Calculated properties

## amorphous InGaZnO4 (cooled at 270 K/ps), O atom (of a hydroxyl; neighbours Ga at 2.00 Å (which has 4 O), Zn at 2.04 Å (4 O), Zn at 2.10 Å (4 O); H at 0.983 Å; 0.98 Å from the defect) at interstitial H (charge +1; as a hydroxyl; nearest metals Ga at 2.4 Å, Zn at 2.4 Å, Zn at 2.6 Å, Zn at 2.9 Å and Zn at 3.2 Å), 1 eV broadening, energy scale calibrated to ZnO's measured peak
r2SCAN with half a core hole results
remark: such values missed their lab check; a learned potential made the glass
oxygen K-edge photoabsorption onset (defined by σ reaching 0.25 Mb): 534.50 eV
O K-edge XAS centroid (528–548 eV): 540.29 eV
X-ray absorption peak energy Ep (O K edge, 1st of 2 peaks): 537.8 eV
absorption peak position E_peak at the O K edge (peak 2 of 2): 539.6 eV